First-principles data

Task: estimate the DFT (r2SCAN) result for CrPt5As [P4/mmm].
Answer: sizes of spin moments (with spin-orbit coupling, Cr) 3.29 μB and net spin moment (with spin-orbit coupling) 3.47 μB per formula unit

Q: What does DFT (r2SCAN) give for Ra2LuReO6 [Fm-3m]?
A: The sizes of spin moments (with spin-orbit coupling, Re) is 0.83 μB.

Task: estimate the DFT (r2SCAN) result for Am3SbO3 [C2/m].
Answer: sizes of spin moments (with spin-orbit coupling, Sb) 0.23 μB and net spin moment (with spin-orbit coupling) 17.81 μB per formula unit

Q: What does r²SCAN+U+rVV10 give for CsHgCrBr6 [P312]?
A: The sizes of spin moments (with spin-orbit coupling, Cr) is 2.90 μB.